Calculated properties

barium bismuth antimonide (BaBi₂Sb) (space group P4/mmm) was studied in the learned potential PET-MAD, at its own relaxed structure and not DFT's, where its volume in a learned potential, at its own relaxed structure equals 32.87 Å³ per atom, its formation energy in a learned potential, at its own relaxed structures equals -0.526 eV per atom and its energy above rivals in a learned potential, at its own relaxed structures equals 124 meV per atom.

Within the learned potential PET-MAD, at its own relaxed structure and not DFT's, lanthanum gold thorium nitride (LaAu₂ThN₂) (space group P4mm) is found to have a volume in a learned potential, at its own relaxed structure of 21.41 Å³ per atom, a formation energy in a learned potential, at its own relaxed structures of -1.198 eV per atom and an energy above rivals in a learned potential, at its own relaxed structures of 63 meV per atom.

ScV2B4C (space group R-3m) was studied in the learned potential PET-OMATPES, at its own relaxed structure and not DFT's, where its volume in a learned potential, at its own relaxed structure equals 8.86 Å³ per atom, its formation energy in a learned potential, at its own relaxed structures equals -0.769 eV per atom and its energy above rivals in a learned potential, at its own relaxed structures equals 28 meV per atom.

lithium mercury iodide (LiHgI) (space group Cmcm) was studied in the learned potential PET-MAD, at its own relaxed structure and not DFT's, where its volume in a learned potential, at its own relaxed structure equals 28.24 Å³ per atom, its formation energy in a learned potential, at its own relaxed structures equals -0.890 eV per atom and its energy above rivals in a learned potential, at its own relaxed structures equals 41 meV per atom.

Within the learned potential PET-MAD, at its own relaxed structure and not DFT's, technetium gallium nitride (Tc₈GaN) (space group P-6m2) is found to have a volume in a learned potential, at its own relaxed structure of 13.46 Å³ per atom, a formation energy in a learned potential, at its own relaxed structures of -0.055 eV per atom and an energy above rivals in a learned potential, at its own relaxed structures of 98 meV per atom.

Within the learned potential PET-MAD, at its own relaxed structure and not DFT's, Zr₂SI₂ (space group P-3m1) is found to have a volume in a learned potential, at its own relaxed structure of 26.97 Å³ per atom, a formation energy in a learned potential, at its own relaxed structures of -1.344 eV per atom and an energy above rivals in a learned potential, at its own relaxed structures of 33 meV per atom.

Within the learned potential PET-MAD, at its own relaxed structure and not DFT's, scandium indium gallium oxide (ScIn₂GaO₆) (space group Cm) is found to have a volume in a learned potential, at its own relaxed structure of 12.90 Å³ per atom, a formation energy in a learned potential, at its own relaxed structures of -2.323 eV per atom and an energy above rivals in a learned potential, at its own relaxed structures of 98 meV per atom.

Within the learned potential PET-MAD, at its own relaxed structure and not DFT's, strontium gallium phosphide (Sr₂Ga₂P) (space group R-3m) is found to have a volume in a learned potential, at its own relaxed structure of 27.35 Å³ per atom, a formation energy in a learned potential, at its own relaxed structures of -0.817 eV per atom and an energy above rivals in a learned potential, at its own relaxed structures of 87 meV per atom.

Li2RuGe (space group F-43m) was studied in the learned potential PET-MAD, at its own relaxed structure and not DFT's, where its volume in a learned potential, at its own relaxed structure equals 12.74 Å³ per atom, its formation energy in a learned potential, at its own relaxed structures equals -0.252 eV per atom and its energy above rivals in a learned potential, at its own relaxed structures equals 82 meV per atom.

thorium palladium phosphide (Th₂Pd₂P) (space group I4/mmm) was studied in the learned potential PET-MAD, at its own relaxed structure and not DFT's, where its volume in a learned potential, at its own relaxed structure equals 22.63 Å³ per atom, its formation energy in a learned potential, at its own relaxed structures equals -1.241 eV per atom and its energy above rivals in a learned potential, at its own relaxed structures equals 13 meV per atom.

Within the learned potential PET-MAD, at its own relaxed structure and not DFT's, LiWSbO₆ (space group P3) is found to have a volume in a learned potential, at its own relaxed structure of 12.23 Å³ per atom, a formation energy in a learned potential, at its own relaxed structures of -1.910 eV per atom and an energy above rivals in a learned potential, at its own relaxed structures of 141 meV per atom.

Within the learned potential PET-OMATPES, at its own relaxed structure and not DFT's, manganese beryllium boride (Mn₂Be₃B) (space group P6₃/mmc) is found to have a volume in a learned potential, at its own relaxed structure of 8.11 Å³ per atom, a formation energy in a learned potential, at its own relaxed structures of -0.273 eV per atom and an energy above rivals in a learned potential, at its own relaxed structures of 38 meV per atom.

Within the learned potential PET-MAD, at its own relaxed structure and not DFT's, zirconium beryllium boride (ZrBeB₄) (space group Cmmm) is found to have a volume in a learned potential, at its own relaxed structure of 8.49 Å³ per atom, a formation energy in a learned potential, at its own relaxed structures of -0.530 eV per atom and an energy above rivals in a learned potential, at its own relaxed structures of 46 meV per atom.

ThBrF (space group P4/nmm) was studied in the learned potential PET-MAD, at its own relaxed structure and not DFT's, where its volume in a learned potential, at its own relaxed structure equals 21.50 Å³ per atom, its formation energy in a learned potential, at its own relaxed structures equals -2.352 eV per atom and its energy above rivals in a learned potential, at its own relaxed structures equals 378 meV per atom.

Li3F2 (space group P-3m1) was studied in the learned potential PET-MAD, at its own relaxed structure and not DFT's, where its volume in a learned potential, at its own relaxed structure equals 10.35 Å³ per atom, its formation energy in a learned potential, at its own relaxed structures equals -2.509 eV per atom and its energy above rivals in a learned potential, at its own relaxed structures equals 36 meV per atom.

Within the learned potential PET-MAD, at its own relaxed structure and not DFT's, CaRhBi intermetallic (space group F-43m) is found to have a volume in a learned potential, at its own relaxed structure of 24.51 Å³ per atom, a formation energy in a learned potential, at its own relaxed structures of -0.484 eV per atom and an energy above rivals in a learned potential, at its own relaxed structures of 201 meV per atom.